{"formula": "H/Ru(0001) (1 ML, fcc hollow)", "case": "surface Ru atom (bonded to 2 H and 9 Ru; level with the adsorbate-free surface's top heavy atom; one of 3 alike) beside reacted CF3 (turned into CHF3 (with H from the slab, with no bond to the surface)), coverage 0.99 per nm²", "xc": "r²SCAN+rVV10", "remark": "other products may be lower", "interatomic distance between bonded Ru and H atoms [angstrom]": 1.89, "minimum bond distance r_min(Ru–Ru) [angstrom]": 2.59, "longest Ru-Ru bond distance [angstrom]": 2.72}
{"formula": "Al3Ni", "sg": "Pnma", "case": "stoichiometric crystal", "xc": "PBEsol + transition-state theory with r²SCAN vibrations", "remark": "the same calculation in r2SCAN missed its lab check on diffusion in compounds; leaves out a mechanism that could be faster; a lower path may exist", "Arrhenius activation energy of the c-axis mass-transport diffusion coefficient of Al (not the tracer coefficient) at 300 °C [eV]": 1.93, "log10 of the mass-transport (non-tracer) diffusion coefficient of Al along the c axis in cm²/s at 100 °C": -27.3, "log10 of the mass-transport (non-tracer) diffusion coefficient of Al along the c axis in cm²/s at 300 °C": -18.2, "log10 of the mass-transport (non-tracer) diffusion coefficient of Al along the c axis in cm²/s at 400 °C": -15.6}
{"formula": "hydroxylated α-Al₂O₃(0001) (5.1 terminal OH/nm², 5.1 bridging OH/nm²)", "case": "band of the bend of OH bonded to three Al (the higher in wavenumber of 2 such; 7 modes per cell), 1.4 nm² cell", "xc": "PBEsol", "remark": "such values missed their lab check in r2SCAN+rVV10", "harmonic band position averaged over modes with intensities as weights [cm-1]": 1025}
{"formula": "threefold-coordinated Si atom with one dangling bond and three C neighbours, near the interface between SiO₂ and the polar (0001) and (000-1) faces of 4H-SiC (model no. 3)", "case": "0.6 Å into the 4H-SiC from interface 1, the Si face, (0001), of 4H-SiC against SiO2, total charge 0, reaction: Si• + H2 → Si-H + H", "xc": "LC-ωPBE + transition-state theory with a kT/h prefactor", "remark": "one path at one site in one model; the released atom ends up bonded, not free; the same calculation in HSE06 missed its lab check", "log10(k_rev/s⁻¹) with zero-point energy correction at 125 °C": -19.6, "log10(k_rev/s⁻¹) with zero-point energy correction at 400 °C": -6.1}
{"formula": "bare (110) face of RuAl", "case": "surface Al atom (bonded to 6 Ru and 3 Al, and to S of the adsorbate; 0.1 Å above the adsorbate-free surface's top heavy atom) beside intact adsorbed SOCl2, coverage 1.00 per nm²", "xc": "r²SCAN on r²SCAN+rVV10 geometries", "remark": "partly dissociated, with a bond stretched by over 18%; at best metastable, as a reacted form is lower", "ground-state partial charge on Al from Bader analysis [e]": 1.81, "q_Bader(Al) with the core hole (hole charge included) [e]": 0.47}
{"formula": "bare Mo(110)", "case": "one impact of a neutral 25 eV Ar atom, incident along the normal, aimed at a point 0.1 Å from the middle of the widest gap between the top atoms, on a line that passes 1.56 Å from Mo at the top and 1.72 Å from Mo at the top, slab at 0 K, depths below the host's highest atom, negative above it", "xc": "r²SCAN molecular dynamics", "remark": "one trajectory, not a mean", "distance from the impinging particle to its closest neighbor after 48.8 fs of simulation time [angstrom]": 1.95, "distance from the impinging particle to its closest neighbor after 116.5 fs of simulation time [angstrom]": 2.93, "distance from the impinging particle to its closest neighbor after 137.1 fs of simulation time [angstrom]": 3.20, "distance from the impinging particle to its closest neighbor after 156.3 fs of simulation time [angstrom]": 3.55, "distance from the impinging particle to its closest neighbor after 193.9 fs of simulation time [angstrom]": 4.39}
{"formula": "amorphous In-Ga-Zn oxide (In:Ga:Zn = 4:2:3)", "case": "O atom (bonded to 2 In and 1 Ga; 3.48 Å from the defect) at interstitial H (charge +1; as a hydroxyl; nearest metals Zn at 2.5 Å, In at 2.6 Å, In at 2.9 Å, In at 3.1 Å and Ga at 3.2 Å)", "xc": "HSE06 on r²SCAN geometries", "remark": "such values missed their lab check; a learned potential made the glass", "¹⁷O C_Q [MHz]": -3.64}
{"formula": "gamma-InSe", "sg": "R3m", "case": "interstitial Cl", "xc": "r²SCAN+rVV10 with HSE06 band edges", "remark": "a lower state may be missing", "(+1/−1) defect level above the top of the valence band [eV]": 1.01, "(+1/−1) defect level below the bottom of the conduction band [eV]": 0.15}